1. orthorhombic As2SO6 (#18), V_As center, growth conditions most conducive to defect formation: r2SCAN+rVV10 with HSE06 band edges (remark: further charges may be stable) defect formation energy of the +1 charge state for EF at the valence band edge 3.33 eV, defect formation energy of the 0 charge state for EF at the valence band edge 4.48 eV, defect formation energy of the -1 charge state for EF at the valence band edge 5.78 eV, defect formation energy of the -2 charge state for EF at the valence band edge 7.17 eV, defect formation energy of the -3 charge state for EF at the valence band edge 10.21 eV
2. orthorhombic nickel orthovanadate (110) surface (#64), terminated by O over half a layer of O and NiVO: r2SCAN+U occupied surface-state energy relative to the VBM 0.36 eV, unoccupied surface-state depth (Ec − Ess) 0.18 eV, directionally averaged tensile surface stress 0.3 N/m
3. monoclinic HZO (#7), Ta_Hf center, ordered alloy: hybrid DFT (HSE06) metastable (−2/−1) thermodynamic transition level above the valence band edge 5.23 eV, metastable (−2/−1) thermodynamic transition level below the conduction band edge 0.35 eV
4. BaCaSn3 (Cmce), (110) surface, ending in Sn over Sn: DFT (r2SCAN) shift of the outer Sn atoms toward the vacuum, relative to the slab midplane -0.14 Å
5. orthorhombic erbium iridium silicide ErIrSi (100) surface (#62), terminated by Ir over Si: DFT (r2SCAN) work function Φ 5.08 eV
6. magnesium oxide, Ti_Mg center: hybrid DFT (HSE06) (+1/+2) thermodynamic transition level above the valence band edge 3.01 eV, (+1/+2) thermodynamic transition level below the conduction band edge 3.53 eV, (0/+1) thermodynamic transition level above the valence band edge 4.89 eV, (0/+1) thermodynamic transition level below the conduction band edge 1.65 eV
7. PrSc3(BO3)4 (C2/c), (11-1) surface, ending in O over 2 O, from the bulk band edges: DFT (r2SCAN) (remark: 4f levels left out) electron affinity 1.97 eV
8. monoclinic Cr3Se4 (20-1) surface, terminated by Se over Cr: DFT (r2SCAN) μ_loc (topmost Cr atoms) 3.19 μB
9. zinc-blende boron arsenide, Hf interstitial migration, q=+2: hybrid DFT (HSE06) migration barrier for 3D diffusion 2.42 eV
10. tetragonal barium magnesium bismuth fluoride BaMgBiF (#129), La_Ba center, growth conditions most conducive to defect formation: r2SCAN+rVV10 with HSE06 band edges (remark: further charges may be stable) E_form (EF at midgap) 0.14 eV
11. monoclinic francium zirconium tungsten oxide Fr2ZrW3O12 (#5): r2SCAN+U calculated min. direct gap 3.54 eV, calculated Eg (with SOC) 3.43 eV, calculated lowest direct bandgap including spin-orbit interaction 3.43 eV
12. B-type gadolinium pyrosilicate (01-1) surface, terminated by 3 O over O, from the bulk band edges: DFT (r2SCAN) IP 7.53 eV